Q: What does DFT-r2SCAN give for an O atom (bonded to 1 In and 3 Zn; 3.43 Å from the defect) at an O vacancy (charge 0; the missing O was bonded to 2 In and 2 Zn; nearest metals In at 1.5 Å, Zn at 2.3 Å, In at 2.3 Å, Zn at 3.3 Å and Ga at 3.4 Å) in low-density amorphous InGaZnO4 (5.24 g/cm³) (remark: such values missed their lab check; a learned potential made the glass)?
A: The ¹⁷O QCC (C_Q) is 3.62 MHz and the asymmetry ηQ of the quadrupole coupling tensor is 0.65.